Calculated properties

According to DFT-r2SCAN, CeIrAsN in P4/nmm, #129 has a shear modulus G of 60 GPa and a Young's modulus of 152 GPa.

At the r²SCAN+rVV10 level, Li3GdBr6 in C2, #5 shows a shear modulus G of 12 GPa and a Young's modulus of 30 GPa.

At the DFT-r2SCAN level, La2Pt3GaSi4 in Ibam shows a shear modulus G of 66 GPa and a Young's modulus of 170 GPa.

At the r²SCAN+rVV10 level, In36TcTe18Se17 in P3m1, #156 shows a shear modulus G of 16 GPa and a Young's modulus of 40 GPa.

At the DFT-r2SCAN level, Ti4MoCo in Cmmm shows a shear modulus G of 60 GPa and a Young's modulus of 157 GPa.

According to r²SCAN+rVV10, Hf3Cd3O in Fd-3m, #227 has a shear modulus G of 65 GPa and a Young's modulus of 167 GPa.

According to r²SCAN+rVV10, Ba2PdCu in R3m, #160 has a shear modulus G of 7 GPa and a Young's modulus of 18 GPa.

At the DFT-r2SCAN level, Sr3SbBO3 in P63/mmc, #194 shows a shear modulus G of 39 GPa and a Young's modulus of 95 GPa.

At the DFT-r2SCAN level, PrGd7Ga8O24 in Cm, #8 shows a shear modulus G of 90 GPa and a Young's modulus of 234 GPa.

According to DFT-PBEsol, Y4Ga2N in I4/mmm, #139 has a shear modulus G of 36 GPa and a Young's modulus of 94 GPa.

At the r²SCAN+rVV10 level, ZrAsS in Immm, #71 shows a shear modulus G of 72 GPa and a Young's modulus of 178 GPa.

According to DFT-r2SCAN, BaRh2Si9 in C2/c, #15 has a shear modulus G of 79 GPa and a Young's modulus of 194 GPa.

At the r²SCAN+U level, Zn4Cr3V(P2O7)4 in P1 shows a shear modulus G of 38 GPa and a Young's modulus of 102 GPa.

According to DFT-r2SCAN, Gd4N2Se3 in C2/m, #12 has a shear modulus G of 38 GPa and a Young's modulus of 96 GPa.

At the DFT-r2SCAN level, ZrNi4In in F-43m, #216 shows a shear modulus G of 74 GPa and a Young's modulus of 196 GPa.

At the DFT-r2SCAN level, MgGa2SnN4 in Pc, #7 shows a shear modulus G of 86 GPa and a Young's modulus of 220 GPa.

According to r²SCAN+rVV10, AgCdInS3 in Cc, #9 has a shear modulus G of 14 GPa and a Young's modulus of 39 GPa.

According to DFT-r2SCAN, HfZr3BN3 in Pm-3m, #221 has a shear modulus G of 163 GPa and a Young's modulus of 398 GPa.

At the DFT-PBEsol level, Sc3MgRu2 in P4/mmm, #123 shows a shear modulus G of 44 GPa and a Young's modulus of 112 GPa.

According to DFT-r2SCAN, delafossite CuNbN2 has a shear modulus G of 62 GPa and a Young's modulus of 170 GPa.

At the DFT-PBEsol level, Ba3PdCd3 in Imm2 shows a shear modulus G of 10 GPa and a Young's modulus of 27 GPa.

At the DFT-r2SCAN level, VMo4Si3 in I4/mcm, #140 shows a shear modulus G of 134 GPa and a Young's modulus of 340 GPa.

According to DFT-r2SCAN, ScHf3N4 in Pm-3m, #221 has a shear modulus G of 184 GPa and a Young's modulus of 449 GPa.

At the DFT-r2SCAN level, Ti2W2C3 in C2/m shows a shear modulus G of 166 GPa and a Young's modulus of 411 GPa.